- manganese palladium platinum oxide (MnPdPtO6) in P-31m, no. 162: rev-vdW-DF2 (remark: not the ground state) calculated band gap 0.82 eV